[HSE06 (partly with r2SCAN force constants) + T-matrix and Boltzmann transport] 4H-SiC, Zn-on-Si substitution, polytype 4H, site Si(h), charge state 0, 2 unpaired e⁻, avg. over directions (remark: the same calculation in r2SCAN missed its lab check; leaves out scattering by the defect's spin or reorientation; rough, as its electronic state depends on the k-points): threshold defect concentration (lowering the lattice thermal conductivity at 300 K by 10%) = 1.5e+18 cm⁻³, threshold defect concentration (lowering the lattice thermal conductivity at 300 K by 50%) = 3.8e+19 cm⁻³